Crystal; System; Functional; Remark; Result
amorphous phase of In-Ga-Zn-O with 2:1:1 cation stoichiometry; "In atom (bonded to 6 O; 3.20 Å from the defect) at interstitial H (charge +1; as a hydroxyl; nearest metals Ga at 2.3 Å, In at 2.6 Å, In at 2.8 Å, Ga at 3.1 Å and In at 3.2 Å)"; DFT-r2SCAN; "such values missed their lab check, which had only other elements; a learned potential made the glass; includes a lasting rearrangement of the glass"; "quadrupole coupling C_Q of ¹¹⁵In -215 MHz; field-gradient asymmetry η 0.62"
amorphous oxide of In and Zn in the atomic ratio 1:1; "In atom (bonded to 5 O and 1 H; to 5 O without the defect; 2.16 Å from the defect) at interstitial H (charge -1; as H on metal; nearest metals In at 1.9 Å, Zn at 2.0 Å, In at 2.2 Å, In at 3.0 Å and In at 3.4 Å)"; DFT-r2SCAN; "such values missed their lab check, which had only other elements; a learned potential made the glass; usually not the lowest form at this charge; includes a lasting rearrangement of the glass"; "quadrupole coupling C_Q of ¹¹⁵In -189 MHz; field-gradient asymmetry η 0.31"
amorphous phase of In-Ga-Zn-O with 3:2:1 cation stoichiometry; "In atom (bonded to 5 O; 3.67 Å from the defect) at interstitial H (charge +1; as a hydroxyl; nearest metals Zn at 2.4 Å, In at 2.6 Å, Zn at 2.8 Å, Ga at 3.2 Å and Ga at 3.4 Å)"; LAK on r2SCAN geometries; "such values missed their lab check, which had only other elements; a learned potential made the glass"; quadrupole coupling C_Q of ¹¹⁵In 152 MHz
amorphous In-Ga-Zn oxide (In:Ga:Zn = 2:1:2); "In atom (bonded to 5 O; to 6 O without the defect; 2.13 Å from the defect) at an O vacancy (charge 0; the missing O was bonded to 3 In and 1 Zn; nearest metals In at 1.7 Å, Zn at 1.8 Å, In at 2.1 Å, In at 2.6 Å and Zn at 3.5 Å)"; LAK on r2SCAN geometries; "such values missed their lab check, which had only other elements; a learned potential made the glass"; quadrupole coupling C_Q of ¹¹⁵In 197 MHz
amorphous oxide of In and Zn in the atomic ratio 2:1; "In atom (bonded to 6 O; 2.61 Å from the defect) at interstitial H (charge +1; as a hydroxyl; nearest metals Zn at 2.4 Å, Zn at 2.5 Å, In at 2.6 Å, Zn at 2.6 Å and Zn at 3.0 Å)"; HSE06 on r2SCAN geometries; "such values missed their lab check, which had only other elements; a learned potential made the glass; the sign means little, as η is near 1"; quadrupole coupling C_Q of ¹¹⁵In 130 MHz
amorphous phase of In-Ga-Zn-O with 3:1:2 cation stoichiometry; "In atom (bonded to 5 O; 2.78 Å from the defect) at interstitial H (charge +1; as a hydroxyl; nearest metals Zn at 2.5 Å, In at 2.5 Å, In at 2.8 Å, In at 2.9 Å and Ga at 2.9 Å)"; DFT-r2SCAN; "such values missed their lab check, which had only other elements; a learned potential made the glass"; "quadrupole coupling C_Q of ¹¹⁵In 106 MHz; field-gradient asymmetry η 0.48"
amorphous phase of In-Ga-Zn-O with 4:2:3 cation stoichiometry; "In atom (with a share of the trapped electrons; neighbours O at 2.09, 2.10 and 2.15 Å; nearest metal In at 2.88 Å; 1.86 Å from the defect) at an O vacancy with one H 2.8 Å away (charge -1; as H on metal; the missing O was bonded to 3 In; the metals nearest to the vacant site are In at 1.9 Å, In at 2.0 Å, In at 2.5 Å, In at 3.1 Å and In at 3.2 Å)"; HSE06 on r2SCAN geometries; "such values missed their lab check, which had only other elements; a learned potential made the glass; metals trap two of the electrons, and in HSE06 such forms are almost never as stable as charge +1"; "quadrupole coupling C_Q of ¹¹⁵In -201 MHz; field-gradient asymmetry η 0.65"
amorphous phase of In-Ga-Zn-O with 3:1:1 cation stoichiometry; "In atom (bonded to 5 O and 1 H; to 5 O without the defect; 1.87 Å from the defect) at interstitial H (charge -1; as H on metal; nearest metals Zn at 1.6 Å, In at 1.9 Å, In at 2.3 Å, Zn at 3.0 Å and Zn at 3.5 Å)"; LAK on r2SCAN geometries; "such values missed their lab check, which had only other elements; a learned potential made the glass; usually not the lowest form at this charge"; quadrupole coupling C_Q of ¹¹⁵In -110 MHz
amorphous oxide of In and Ga in the atomic ratio 3:1; In atom (bonded to 6 O at 2.11 to 2.29 Å) (the higher in coupling of 2 such), quenched, defect-free, sample ID 5; DFT-r2SCAN; "such values missed their lab check, which had only other elements; a learned potential made the glass; the sign means little, as η is near 1"; "quadrupole coupling C_Q of ¹¹⁵In 151 MHz; field-gradient asymmetry η 1"
amorphous phase of In-Ga-Zn-O with 2:3:1 cation stoichiometry; In atom (bonded to 6 O at 2.13 to 2.37 Å), quenched, defect-free, sample ID 8; DFT-r2SCAN; "such values missed their lab check, which had only other elements; a learned potential made the glass"; "quadrupole coupling C_Q of ¹¹⁵In 167 MHz; field-gradient asymmetry η 0.48"
amorphous phase of In-Ga-Zn-O with 10:1:1 cation stoichiometry; In atom (bonded to 5 O at 2.05 to 2.30 Å), quenched, defect-free, sample ID 6; DFT-r2SCAN; "such values missed their lab check, which had only other elements; a learned potential made the glass"; "quadrupole coupling C_Q of ¹¹⁵In 337 MHz; field-gradient asymmetry η 0.68"
amorphous In-Ga-Zn oxide (In:Ga:Zn = 1:1:2); "In atom (bonded to 5 O; 3.03 Å from the defect) at an O vacancy (charge 0; the missing O was bonded to 1 In and 2 Zn; nearest metals Zn at 1.6 Å, Zn at 1.6 Å, In at 2.1 Å, Zn at 2.8 Å and In at 3.0 Å)"; LAK on r2SCAN geometries; "such values missed their lab check, which had only other elements; a learned potential made the glass"; quadrupole coupling C_Q of ¹¹⁵In 190 MHz
amorphous In2O3; "In atom (bonded to 6 O; 2.69 Å from the defect) at interstitial H (charge -1; as a hydroxyl; nearest metals In at 2.6 Å, In at 2.7 Å, In at 2.7 Å, In at 2.9 Å and In at 3.5 Å)"; LAK on r2SCAN geometries; "such values missed their lab check, which had only other elements; a learned potential made the glass; it may ionize in a larger cell; metals trap two of the electrons, and in HSE06 such forms are almost never as stable as charge +1; includes a lasting rearrangement of the glass"; quadrupole coupling C_Q of ¹¹⁵In 208 MHz
amorphous In-Zn oxide (In:Zn = 5:1); In atom (bonded to 6 O at 2.11 to 2.44 Å), defect-free, quenched sample 4; HSE06 on r2SCAN geometries; "such values missed their lab check, which had only other elements; a learned potential made the glass"; quadrupole coupling C_Q of ¹¹⁵In 171 MHz
amorphous oxide of In and Ga in the atomic ratio 2:1; "In atom (bonded to 5 O; to 6 O without the defect; 1.98 Å from the defect) at an O vacancy with one H 4.3 Å away (charge -1; as H on metal; the missing O was bonded to 2 In and 1 Ga; the metals nearest to the vacant site are In at 1.8 Å, In at 2.0 Å, In at 2.2 Å, In at 2.3 Å and In at 3.8 Å)"; DFT-r2SCAN; "such values missed their lab check, which had only other elements; a learned potential made the glass; it may ionize in a larger cell; metals trap two of the electrons, and in HSE06 such forms are almost never as stable as charge +1"; "quadrupole coupling C_Q of ¹¹⁵In -159 MHz; field-gradient asymmetry η 0.43"
amorphous oxide of In and Zn in the atomic ratio 1:2; "In atom (bonded to 5 O; 3.69 Å from the defect) at an O vacancy (charge +2; the missing O was bonded to 3 Zn; nearest metals Zn at 2.1 Å, Zn at 2.2 Å, Zn at 2.8 Å, Zn at 2.8 Å and Zn at 3.2 Å)"; DFT-r2SCAN; "such values missed their lab check, which had only other elements; a learned potential made the glass"; "quadrupole coupling C_Q of ¹¹⁵In 294 MHz; field-gradient asymmetry η 0.85"